Computed values

With PBEsol ΔSCF on r2SCAN+rVV10 geometries, we obtain for a C atom (in C13H17HfO; bonded to 3 H and C; 6.1 Å above the adsorbate-free surface's top heavy atom) of the adsorbed product of the step Si-H* + Hf(MeCp)2Me(OMe) → Si-Hf(MeCp)2(OMe)* + CH4 on Si(100)-(2×1), with one H on each dimer atom (coverage 0.85 per nm²) (remark: not checked against measurements; the product may have lower forms) a core-level C 1s binding-energy shift (relative to C bonded to 3 H and C in gaseous Hf(MeCp)2Me(OMe)) of 0.14 eV.